Task: estimate the DFT (PBEsol) result for interstitial Li in C (space group Fd-3m) (charge +1) (remark: from a small supercell, whose images affect the defect strongly).
Answer: direction-independent on-site spring constant k of lithium 28.8 eV/Å²